First-principles data

1. NbO-type tungsten mononitride: DFT (r2SCAN) 1D u_rms(W) at 0 K 0.026 angstrom, 1D u_rms(N) at 0 K 0.048 angstrom
2. MgCdSe2 (space group P-4m2): DFT (r2SCAN) powder d_eff 10.2 pm/V, largest nonlinear optical coefficient d with fundamental and second harmonic polarised in the same direction 13.9 pm/V, Miller's delta 0.140 pm/V
3. BaS3 (space group P-421m): r²SCAN and r²SCAN+rVV10 (remark: signs depend on the cell's orientation) linear electrooptic coefficient r41 (electronic only) 0.33 pm/V, linear electrooptic coefficient r63 (electronic only) 0.29 pm/V
4. ordered Mg0.5Zn0.5S (space group No. 115), at 300 K: DFT (r2SCAN) κ_lat 18 W m⁻¹ K⁻¹, k_L (no isotope scattering) 19 W m⁻¹ K⁻¹, κ_L at 100 nm grain size 8.7 W m⁻¹ K⁻¹, thermal diffusivity α (lattice only) 10 mm²/s, isochoric heat capacity per unit volume 1.75 MJ/(m³ K), heat-capacity-weighted mean anharmonic linewidth relative to frequency (%) 0.96